First-principles data

Calculations on an ordered monolayer of the carboxylic acid C19H38O2 (R-COOH → RCOO* + ½ H2, R = octadecyl) on clean Co(0001) (Γ = 3.81 molecules nm⁻², 1/cell) with rev-vdW-DF2 (remark: this kind of calculation missed its lab check; such changes were mostly too negative) yield a change in work function on coating of -1.41 eV.
With harmonic transition-state theory on rev-vdW-DF2, we obtain for CH<sub>2</sub>N(CH)CH<sub>2</sub>* → CH<sub>2</sub>NCH<sub>2</sub>* + CH* on Pt(111) (remark: this method missed its lab check on barriers) a log10 of the forward rate constant in s⁻¹ (200 °C) of 6.0, a log10 of the forward rate constant in s⁻¹ (300 °C) of 7.4, a log10 of the forward rate constant in s⁻¹ (400 °C) of 8.3 and a log10 of the backward rate constant in s⁻¹ (300 °C, per site at unit coverages) of -0.1.
With r²SCAN+rVV10//rev-vdW-DF2, we obtain for the reaction CH2CHCHCH* → CHCHCHCH* + H* on Hf/N-terminated HfN(100) (remark: not checked against measurements) a reaction energy (each species adsorbed separately) of 0.01 eV.
Calculations on a C atom (bonded to 3 H and C; C-C 1.51 Å; one of 2 alike) of intact adsorbed Ir(acac)3 on clean Ir(111) (coverage = 0.63/nm2) with r²SCAN+rVV10 yield a shortest bond length C-H of 1.09 Å, a longest bond length C-H of 1.10 Å and a height above the adsorbate-free surface's top heavy atom of 3.2 Å.
With DFT (PBEsol), we obtain for randomly located fluorine interstitial defects (F_i) in Al<sub>2</sub>Cu (I4/mcm) (c = 2.9/100 per lattice site) a density of 4.45 g/cm³ and a volume change from the perfect crystal with as many sites (uncertain by 0.5 points or more) of 2.4 %.
Calculations on the gas-phase oxidative addition of CH<sub>3</sub>OH to IrCl(CO)<sub>2</sub> to form IrH(CH<sub>3</sub>O)Cl(CO)<sub>2</sub> with ωB97M-V//ωB97X-D3(BJ) (remark: this method missed its lab check on transition metals' reaction enthalpies) yield a reaction enthalpy at 298 K of -39.2 kJ/mol, a Gibbs energy of reaction at 100 °C and 1 bar of 24.1 kJ/mol, a Gibbs energy of reaction at 200 °C and 1 bar of 41.0 kJ/mol, a Gibbs energy of reaction at 300 °C and 1 bar of 57.7 kJ/mol and a Gibbs energy of reaction at 400 °C and 1 bar of 74.1 kJ/mol.
Calculations on F on As's site in zinc-blende GaAs (F-43m) with DD-RSH-CAM yield a distance from the F atom to its nearest neighbour, Ga (charge -1) of 2.00 Å and a displacement of the F atom from the lattice site (charge -1) of 1.30 Å.
Calculations on an O atom (bonded to 1 In and 2 Ga; 2.87 Å from the defect) at an O vacancy (charge 0; the missing O was bonded to 2 Ga and 1 Zn; nearest metals Ga at 1.3 Å, Ga at 1.5 Å, Zn at 3.1 Å, Ga at 3.9 Å and In at 3.9 Å) in low-density amorphous InGaZnO<sub>4</sub> (5.24 g/cm³) with LAK on r²SCAN geometries (remark: such values missed their lab check; a learned potential made the glass) yield a quadrupole coupling C_Q of ¹⁷O of 4.57 MHz.